Simulation summary

Ba2Bi2Se5 (P-3m1) was studied in r²SCAN with spin–orbit coupling, where its bandgap (r2SCAN, SOC included) equals 0.26 eV.

Nb3I7Br (Cm) was studied in r²SCAN+rVV10, where its total magnetic moment per atom equals 0.00 μB per atom.